First-principles data

| Formula | Case | Theory | Remark | Result |
|---|---|---|---|---|
| amorphous In-Ga-Zn-O (In:Ga:Zn = 10:1:1) | O atom (bonded to 3 In and 1 Zn; 2.83 Å from the defect) at an O vacancy holding one H (charge +1; as H on metal; the missing O was bonded to 3 In and 1 Ga; nearest metals Ga at 1.8 Å, In at 2.2 Å, In at 2.5 Å, In at 2.8 Å and In at 3.6 Å) | r2SCAN meta-GGA | such values missed their lab check; a learned potential made the glass; the structure isn't a minimum in HSE06 | ¹⁷O quadrupolar coupling constant C_Q 3.56 MHz; quadrupole asymmetry parameter η 0.65 |
| amorphous In-Ga-Zn-O (In:Ga:Zn = 5:1:3) | In atom (bonded to 5 O; 3.82 Å from the defect) at an O vacancy holding two H (charge +2; as one H on metal and a hydroxyl; the missing O was bonded to 2 In and 2 Zn; nearest metals In at 1.9 Å, Zn at 2.1 Å, Zn at 2.2 Å, In at 2.6 Å and Zn at 3.7 Å) | LAK on r²SCAN geometries | such values missed their lab check, which had only other elements; a learned potential made the glass | C_Q(¹¹⁵In) 241 MHz |
| low-k organosilicate glass (SiCOH) with a 1:3 CH3:Si ratio (Si30C10O55H30 supercell) | reaction Si-CH3 + HBr → Si-Br + CH4 of one molecule with one Si-CH3 bond, representative scissile bond of 1.83 Å, attacked Si center bearing 3 O and 1 C, departing C bearing 3 H and 1 Si, angled 109°, 111° and 112° from that bond | transition-state theory on r²SCAN+rVV10 | not checked against measurements; the glass is a bond-switching model; no tunnelling or back reaction | log10 of the frequency factor in s⁻¹ at 900 °C, zero-point term included 12.1 |
| β-ZrF4 (-111) facet | reaction Zr* + 4 F* + 4 SiI4(g) → Zr vacancy + ZrI4(g) + 4 SiFI3(g) at a top Zr atom (originally bonded to 6 F), surface unit cell of 1.80 nm² | rev-vdW-DF2//r²SCAN+rVV10 | r2SCAN+rVV10 missed its lab check on which materials etch | overall reaction energy per atom removed 1.34 eV |
| Ge(100)-(2×1), with one F on each dimer atom | etch step (*Ge)2(*GeF)GeF + H2O(g) → (*Ge)2(*GeF)Ge(OH) + HF(g) (H2O replacing F), 1.28 nm² cell | r²SCAN+rVV10 | so low a frequency is only rough | lower bound on the wavenumber of the unstable (imaginary) mode at the TS 177 cm⁻¹ |
| nitrogen vacancy near the HfO2/GaN(0001) interface | 0.9 Å into the GaN from interface 2, the N face, (000-1), of GaN against HfO2, at a site bonded to 3 Ga + 1 Hf, Fermi level at the VBM of GaN, against N2 molecules | HSE06 hybrid DFT | one site in one model; not checked against measurements | formation energy of the +1 charge state 0.69 eV; formation energy of the 0 charge state 3.56 eV; formation energy of the -1 charge state 6.21 eV; formation energy of the -2 charge state 9.97 eV; formation energy of the -3 charge state 13.35 eV |
| near-interface Ga vacancy in a pseudomorphic Al0.25Ga0.75N/GaN(0001) heterostructure | in GaN, 3.6 Å from interface 1 (GaN (0001), Ga face, against Al0.25Ga0.75N), 4 N neighbours | HISS | one site in one model; a metastable level in HSE06; the defect moves or rebonds away from this site; the same calculation in HSE06 missed its lab check | Fermi level position above the GaN VBM where the stable charge state changes between +3 and +2 1.57 eV |
| gas-phase dissociative ionization e⁻ + YH(NMe2)2 → Y(NMe2)2⁺ + H + 2 e⁻ | - | PBE0-D3(BJ)//ωB97X-D3(BJ) | not checked against measurements | 0 K thermochemical threshold energy 8.08 eV |
| bare Cu(111) | N atom (bonded to C and Mo) of intact adsorbed Mo(NtBu)2(NMe2)2, coverage 0.67 per nm² | r²SCAN ΔSCF on r²SCAN+rVV10 geometries | its lab check passed, but had no case like this; a charge-transfer final state, so the main line may lie higher | EB(N 1s) (EF = 0, calibrated to one experimental line) 397.24 eV |
| SiO2(101) (α-cristobalite, single SiOH: 4.9 nm⁻²) | Si atom (in C6H18ClSb2Si2; bonded to 3 C and Sb; one of 2 alike) of the adsorbed product of the step O-SbCl2* + Sb(SiMe3)3 → O-SbCl(Sb(SiMe3)2)* + SiMe3Cl (earlier: SbCl3 binds at O-H and loses Cl as HCl), surface concentration Γ = 0.61 nm⁻² | r²SCAN ΔSCF on r²SCAN+rVV10 geometries | its lab check passed, but had no case like this; the product may have lower forms | Si 2p3/2 core-level shift excluding final-state screening, relative to the same line of the substrate -2.06 eV |
| an extra Ta atom in amorphous Al2O3 | charge 0, mean over cells' lowest sites | r2SCAN meta-GGA | a learned potential made the glass | Ta Bader charge 0.73 e; total magnetic moment 1 μB |
| one Ne atom on free-standing monolayer 1H-MoS2 with two neighbouring S vacancies in the upper face | - | transition-state theory on HSE06-D3(BJ) on r²SCAN+rVV10 geometries | not checked against measurements; bonds of the sheet break open; new bonds form within the sheet; rough, by a factor of ten or more; no tunnelling | base-10 logarithm of the membrane-crossing rate per opening in s⁻¹ from the gas phase at 1 bar and 25 °C -117.8; base-10 logarithm of the membrane-crossing rate per opening in s⁻¹ from the gas phase at 1 bar and 400 °C -48.7 |